Computed values

Ga12 Li4 Mg1 Zn12 in I4̄3m; r2SCAN; bulk elastic modulus: 66 GPa
galena (PbS) in Fm-3m; r2SCAN, of the electrons alone, at long wavelengths; index of refraction: 3.737; optical anisotropy Δn: 0.000 [expt.: refractive index 4.3 (galena, single crystal, absorbing crystal)]
Ba3 N3 Re1 in P6₃/m; r2SCAN; volume per atom: 23.9 Å³/atom
Ga3 La2 O10 Pd11 Th4 in Cmce; r2SCAN, with independent particles; film k at 193 nm: 1.04; thin-film refractive index (n) at λ = 193 nm: 2.12
Ir1 O12 Rh3 W2 in Cmm2; r2SCAN+U; formation enthalpy: -1.49 eV atom⁻¹
(100)-oriented Cl2 O5 Sb4 surface in P2₁/c; r2SCAN+rVV10; ionization energy: 6.83 eV
Nb2MoTcB6 in Amm2; r2SCAN; bulk elastic modulus: 307 GPa
Cu1 O3 Ra2 in Cmcm; r2SCAN+U; bulk elastic modulus: 81 GPa